Rb4HfO4 in P-1
functional: r2SCAN
closest Hf–O contact distance: 1.96 Å
closest Rb–O contact distance: 2.78 Å

tetragonal PaCeSi2O8 in I-4m2, tetragonal
functional: r2SCAN
closest Si–O contact distance: 1.63 Å
closest Pa–O contact distance: 2.29 Å
closest Ce–O contact distance: 2.35 Å

orthorhombic USr2O4 in Pbam, orthorhombic
functional: r2SCAN+U
closest U–O contact distance: 2.18 Å
closest Sr–O contact distance: 2.48 Å

MgHfCo2 in P4/mmm
functional: r2SCAN
closest Hf–Co contact distance: 2.66 Å
closest Mg–Co contact distance: 2.73 Å

tetragonal RuNiZr2Sb2 in I-42d, tetragonal
functional: r2SCAN
closest Ni–Sb contact distance: 2.68 Å
closest Zr–Ni contact distance: 2.68 Å
closest Zr–Ru contact distance: 2.70 Å

orthorhombic In8Mg3Ba3 in Immm, orthorhombic
functional: r2SCAN
smallest indium–indium separation d_min: 2.99 Å
closest Mg–In contact distance: 3.02 Å
closest Ba–In contact distance: 3.58 Å

orthorhombic AlY3Si2 in Pnma, orthorhombic
functional: r2SCAN
closest Al–Si contact distance: 2.49 Å
closest Y–Si contact distance: 2.90 Å

triclinic C18H13NO2 in P-1, triclinic
functional: r2SCAN+rVV10
closest C–H contact distance: 1.08 Å
closest C–O contact distance: 1.21 Å
closest C–N contact distance: 1.37 Å
smallest carbon–carbon separation d_min: 1.38 Å

orthorhombic Ni5Ge in Cmme, orthorhombic
functional: r2SCAN
smallest nickel–nickel separation d_min: 2.46 Å
closest Ni–Ge contact distance: 2.47 Å

Rb2USCl5 in I4mm
functional: r2SCAN+U
closest U–S contact distance: 2.40 Å
closest U–Cl contact distance: 2.60 Å
closest Rb–Cl contact distance: 3.66 Å

orthorhombic AmMn2LaO6 in Pmc21, orthorhombic
functional: r2SCAN+U
closest Mn–O contact distance: 1.92 Å
closest Am–O contact distance: 2.35 Å
closest La–O contact distance: 2.42 Å

tetragonal Rh3V2Nb in P4/mmm, tetragonal
functional: r2SCAN
closest V–Rh contact distance: 2.59 Å
smallest niobium–niobium separation d_min: 2.80 Å

monoclinic Pu3Ba4LiO12 in C2/m, monoclinic
functional: r2SCAN
closest Pu–O contact distance: 2.01 Å
closest Li–O contact distance: 2.34 Å
closest Ba–O contact distance: 2.70 Å

orthorhombic Ga2CdCl4 in Pbam, orthorhombic
functional: r2SCAN+rVV10
closest Cd–Cl contact distance: 2.59 Å
closest Ga–Cl contact distance: 2.77 Å

monoclinic Zn3Pd6Sc in P21/m, monoclinic
functional: r2SCAN
closest Pd–Zn contact distance: 2.55 Å
closest Sc–Pd contact distance: 2.68 Å

Sr8CuAu2 in C2/m
functional: r2SCAN
closest Sr–Cu contact distance: 3.01 Å
closest Sr–Au contact distance: 3.16 Å